Calculated properties

| Crystal | Case | Functional | Remark | Infrared intensity per cell for polarization perpendicular to the surface [km/mol] |
|---|---|---|---|---|
| Q³ α-cristobalite SiO2(101) surface (4.9 SiOH nm⁻²) | band of the Si-O stretch of OH bonded to Si (mixed with the motion of the slab's own bonds; bend of OH bonded to Si; one mode per cell) at the reacting site before the step O-Hf(C5H5)(NMe2)(OH)* + H2O → O-Hf(C5H5)(OH)2* + HNMe2 (earlier: HfCp(NMe2)3 binds at O-H and loses NMe2 as HNMe2, then H2O replaces the grafted group's NMe2 with OH, releasing HNMe2), 1.6 nm² cell | PBEsol | not checked against measurements | 1.3 |